Simulation summary

Al₁₂Cu₄IrAgPt₂ (Cm) by BEEF-vdW → electronic DOS in a window of about ±0.4 eV centered on the Fermi energy 0.203 states/eV per atom
Mg6BiSbN (F-43m) by DFT-PBEsol → electronic DOS in a window of about ±0.4 eV centered on the Fermi energy 0.380 states/eV per atom, energy relative to the composition-weighted average of Mg₆Bi₂N and Mg₆Sb₂N in their Fm3̄m forms 2.823 meV/atom
Al₂Co₄NbTa (P4/mmm) by DFT-PBEsol → electronic DOS in a window of about ±0.4 eV centered on the Fermi energy 0.532 states/eV per atom, spin polarization ratio near the Fermi energy 6.26 %, maximum local spin moment 0.989 μB, MAE per atom (> 0 for easy axis) 0.017 meV/atom, magnetocrystalline anisotropy energy per unit volume (positive values favor an easy axis) 0.211 MJ/m³, orbital moment m_orb of the most strongly magnetic element 0.044 μB
bcc vanadium by r2SCAN+D3(BJ)-ATM+SOC → electronic DOS in a window of about ±0.4 eV centered on the Fermi energy 1.568 states/eV per atom
In₃CuAg₁₂ (P4/mmm) by GAM (remark: doubtful) → electronic DOS in a window of about ±0.4 eV centered on the Fermi energy 0.308 states/eV per atom
Sn₇Pd₅ (I4mm), neutral vacant Pd site (Va_Pd) (10-fold site), 36-atom cell by DFT-r2SCAN → electronic DOS in a window of about ±0.4 eV centered on the Fermi energy 0.356 states/eV per atom
mcbirneyite (copper(II) orthovanadate), Co on the vanadium site (Co_V), 1 in 4 by DFT-r2SCAN → electronic DOS in a window of about ±0.4 eV centered on the Fermi energy 0.188 states/eV per atom, maximum local spin moment 2.904 μB
Rh₃Ti₂Mg (P4/mmm), neutral vacant Mg site (Va_Mg), 24-atom cell by HSE12s → electronic DOS in a window of about ±0.4 eV centered on the Fermi energy 0.425 states/eV per atom